| Compound | Symmetry | Case | Theory | Remark | Result | lab value |
|---|---|---|---|---|---|---|
| intermetallic TiMoAg2Al4 | P4/mmm | - | GGA-PBE | - | N(E) within ~0.4 eV of E$_F$ 0.607 states/eV per atom; spin polarisation near the Fermi level 16.27 %; maximum spin magnetic moment on a single atom 1.108 μB | - |
| FeSi (iron monosilicide) | - | thin film exposing the (10$\bar{1}$0) face, about 7 Å thick | GGA-PBE | - | vacuum work function 4.5 eV | - |
| 4H-stannic sulfide | - | ultrathin sheet, 2 layers | PET-MAD-S 1.6+D3(BJ) (machine-learned potential) | - | energy of cleavage 0.3 J/m^2 | - |
| MgCd$_3$S$_4$ | P2$_1$/m, #11 | (010)-oriented surface, 5.7 Å film | r²SCAN | doubtful: it includes the strain energy of another functional's geometry | surface energy per unit area 0.9 J/m^2 | - |
| MnZnSe$_2$ | P$\bar{3}$m1, #164 | (10$\bar{1}$0)-oriented surface, 6.5 Å film | GGA-PBEsol | - | surface energy per unit area 0.5 J/m^2 | - |
| NiFe | - | thin film exposing the (110) face, about 9 Å thick ({100} on the underlying cubic axes) | GGA-PBE | - | N(E) within ~0.2 eV of E$_F$ 0.890 states/eV per atom; spin polarisation near the Fermi level -51.79 %; maximum spin magnetic moment on a single atom 2.886 μB | - |
| TiTaSi2 | Immm | - | GGA-PBEsol | - | cell length a 3.534 Å; b lattice parameter 4.483 Å; c 7.489 Å; calculated density 7.977 g/cm3; mean nearest-neighbor separation 2.561 Å; minimum interatomic distance 2.548 Å | - |
| Ti$_2$SiSn | Pmn2$_1$, #31 | - | GGA-PBE | - | cell length a 3.825 Å; b lattice parameter 6.943 Å; c 5.360 Å; calculated density 5.658 g/cm3; mean nearest-neighbor separation 2.627 Å; minimum interatomic distance 2.594 Å | - |
| Sb$_2$S$_3$ (diantimony trisulfide) | C2/m, #12 | neutral S-site vacancy (2-fold site), 30-atom cell | PBE+D3(BJ) | - | mean outward relaxation of the nearest neighbours around the defect -0.113 Å; maximum atomic displacement in the host lattice 0.151 Å | - |
| Rb$_2$PdC$_2$ | P$\bar{3}$m1, #164 | (11$\bar{2}$0)-oriented surface, 8.0 Å film | GGA-PBEsol | - | valence band maximum below the vacuum level 2.8 eV | - |
| YBi$_2$SbS$_6$ | Cm, #8 | - | PET-OMAD-S+D3(BJ) (machine-learned potential) | - | E$_f$ -0.9 eV/atom | - |
| GaAlN$_2$ | R3m, #160 | (11$\bar{2}$0)-oriented surface, 7.9 Å film | HSE06@PBE | - | computed lowest direct bandgap 3.055 eV | - |
| CoNi$_2$Si$_6$ | P$\bar{3}$m1, #164 | (11$\bar{2}$0)-oriented surface, 7.6 Å film | GGA-PBE | - | N(E) within ~0.2 eV of E$_F$ 0.275 states/eV per atom | - |
| ScAlN$_2$ | P3m1, #156 | (11$\bar{2}$0)-oriented surface, 8.3 Å film | LDA | - | computed lowest direct bandgap 2.286 eV | - |
| ZrTe2 | P-3m1 | sheet, 4 layers | PBE+D3(BJ) | - | mean nearest-neighbor separation 2.890 Å; thickness excluding van der Waals radii 23.39 Å; mean spacing of neighbouring layers 6.573 Å | - |
| Sc$_4$Al$_3$Ru | Im$\bar{3}$m, #229 | - | PET-OMat-S (machine-learned potential) | - | cell volume per atom 18 A^3/atom | - |
| Al$_2$PAs | P3m1, #156 | neutral interstitial H, 48-atom cell, from the pure elements | GGA-PBEsol | - | ΔE$_f$ 1.8 eV | - |
| perovskite KMgF3 | Pm-3m | neutral Mg vacancy, 40-atom cell, from the pure elements | PET-OMat-S (machine-learned potential) | - | ΔE$_f$ 12.3 eV | - |
| B27 titanium monosilicide | - | (100)-oriented surface, 9.8 Å film | GGA-PBE | - | N(E) within ~0.2 eV of E$_F$ 0.583 states/eV per atom | - |
| TiSnS4 | C2/m | - | LDA | - | frequency of the lowest Γ-point optical mode (negative values denote imaginary frequencies) -77.51 1/cm | - |
| Ca$_4$CTeI$_2$ | C2/m, #12 | (010)-oriented surface, 6.2 Å film | SevenNet-l3i5 (machine-learned potential) | - | surface energy per unit area 0.1 J/m^2 | - |
| Ti$_2$NCl | P$\bar{3}$m1, #164 | - | MACE-MPA-0 (machine-learned potential) | doubtful: it relaxed to a cell whose proportions differ from the given one's by over 8% | incompressibility 108 GPa | - |
| body-centered tetragonal carbon | - | (101)-oriented surface, 8.6 Å film, hydrogen-capped | HSE06 | - | computed lowest direct bandgap 3.842 eV | bulk C (diamond, Fd-3m): smallest direct gap = 7.35 eV |
| In$_2$Al$_2$AsSb$_3$ | Pm, #6 | neutral Al-site vacancy (site 1 of 4), 32-atom cell, from the pure elements | MACE-MPA-0+D3(BJ) (machine-learned potential) | - | ΔE$_f$ 1.4 eV | - |